With DFT (r2SCAN), we obtain for an In atom (bonded to 5 O; to 6 O without the defect; 2.57 Å from the defect) at an O vacancy holding two H (charge 0; as two H on metals; the missing O was bonded to 2 In, 1 Ga and 1 Zn; nearest metals Ga at 1.7 Å, Zn at 2.0 Å, In at 2.2 Å, In at 2.6 Å and Zn at 3.3 Å) in amorphous InGaZnO4 (cooled at 3 K/ps) (remark: not checked against measurements; a learned potential made the glass; with the core hole its sign may differ) an initial-state In 1s binding-energy shift (relative to its element's mean in the defect-free film) of 0.38 eV and an initial-state In 1s binding-energy shift (relative to the same atom without the defect) of 0.22 eV.

With r²SCAN on HSE06 geometries, we obtain for Zn on Si's site in alpha-quartz SiO2 (P3221) (charge -1, spin 1/2, about C2 symmetry, nucleus: O with 1 Si at 1.59 Å and 1 Zn at 1.86 Å, with the most spin, mean of 4 alike) (remark: the sign means little, as η is near 1) a quadrupole coupling eQVzz/h of ¹⁷O of 4.21 MHz.